Computed values

Ge dangling bond (backed by two Ge and one Si) with added OH near the interface of SiO2 on relaxed Si0.25Ge0.75(001), distance from interface 2 into the Si₀.₂₅Ge₀.₇₅: 0.5 Å; HSE06 (remark: one site in one model; shallow levels aren't counted; a lower structure may be missing); sole stable charge state within the Si₀.₂₅Ge₀.₇₅ band gap 0.00 e